First-principles data

- trigonal Mo4Ga3Al17 (P321): PBEsol ρph(300 K) along the most conductive axis 12.18 micro-ohm cm, resistivity anisotropy ρ_max/ρ_min 1.56, Ziman resistivity ρe-ph at T = 77 K 1.32 micro-ohm cm, temperature coefficient of the phonon-limited resistivity at 300 K 0.400 % per K, electron mean free time in the Drude model at 300 K 25.8 fs, ħω_p (PBEsol) 3.71 eV
- orthorhombic ZnSnO2F2 (Pmmm): r2SCAN modulus of rigidity (G) 63 GPa, Young's modulus E 165 GPa
- orthorhombic La2Sc2O5 (Pnma): r2SCAN formation enthalpy -3.48 eV atom⁻¹
- cubic Be3WN4 (P-43m), temperature: 300, grain: 20: HSE06 lattice thermal conductivity along the c axis at 300 K (BTE, HSE06) 57.46 W/(m K)
- tetragonal Hf4Si3AsTe4 (P-42m): PBEsol electrical resistivity of a square nanowire 8 nm wide at 300 K 28.2 micro-ohm cm
- cubic AlCr2Te4 (Fd-3m): phonons alone in PBEsol, with the spins held in order, at 300 K phonon contribution to the electrical resistivity at 300 K 66.93 micro-ohm cm
- HgZnSe2 (I-42d), pair: Hg Zn: PET-MAD, in a cluster expansion on structures that the potential relaxed and DFT didn't disordering temperature from a cluster expansion fitted to a machine-learning potential 290 K, complete disordering temperature (MLIP-based cluster expansion) 300 K, antisite concentration at 1000 K from a cluster expansion fitted to a machine-learned potential 50 %, chemical ordering energy from a cluster expansion fitted to a machine-learning potential 9 meV per atom
- Cs2HgGe (Cmcm): r²SCAN+rVV10 crystal density 5.63 g cm⁻³, formation energy with respect to competing phases 17 meV per atom, cohesive energy per atom 1.86 eV atom⁻¹
- monoclinic WSi2O6 (C2/c): Boltzmann equation in r²SCAN+U relative coherence contribution to the lattice thermal conductivity at 300 K (r2SCAN+U) 7 %, mean relative phonon linewidth at 300 K (r2SCAN+U) 1.8 %
- MgCoAl4 (Pmma), spin-orbit: if heavy: r2SCAN ρph(300 K) along the most conductive axis 8.59 micro-ohm cm, resistivity anisotropy ρ_max/ρ_min 2.67, ρph(77 K) from Ziman's formula (r2SCAN, with any SOC correction) 1.49 micro-ohm cm, temperature coefficient of the phonon-limited resistivity at 300 K (r2SCAN, with any spin-orbit correction) 0.396 % per K, electron transport relaxation time τtr at 300 K (Drude model, r2SCAN, incl. any SOC correction) 21.3 fs, ħω_p (r2SCAN, incl. any SOC correction) 3.99 eV
- trigonal Cu2ZnGaSi2P3S3 (P31): r²SCAN+rVV10 atomic volume 18.2 Å^3/atom
- orthorhombic CuPdO2 (Pmmm): r2SCAN modulus of rigidity (G) 29 GPa, Young's modulus E 82 GPa
- orthorhombic Ba3AlO4F (Pnma), temperature: 300: Boltzmann equation in PET-MAD, on a structure that the potential relaxed and DFT didn't average lattice thermal conductivity at 300 K from the Boltzmann transport equation with a machine-learned potential 1.32 W/(m K), highest principal lattice thermal conductivity at 300 K from the Peierls–Boltzmann equation with a machine-learned force field 1.36 W/(m K), lattice contribution to the thermal conductivity at 300 K, minimized over direction (Boltzmann equation, ML interatomic potential) 1.26 W/(m K), ratio of maximum to minimum directional lattice thermal conductivity at 300 K from the Boltzmann transport equation with a machine learning interatomic potential 1.08, Tr(κL)/3 of the isotope-pure crystal at 300 K from the phonon Boltzmann equation with an ML interatomic potential 1.33 W/(m K), phonon ⟨Γ/ω⟩ at 300 K (MLIP, BTE) 5.21 %
- orthorhombic AgIr3O8 (Cmmm), (100) face: r2SCAN work function 6.46 eV
- RbUSbO6 (P41): r2SCAN atomic volume 17.3 Å^3/atom
- monoclinic Na2Li2NbO4 (P2/c): r2SCAN transparency bandwidth above the lowest plasmon energy 2.92 eV, spectral bandwidth of optical hyperbolicity 1.50 eV, C* (CIE L*C*h) 14, lightness index L* 28, CIELAB red–green component 13, b* value -6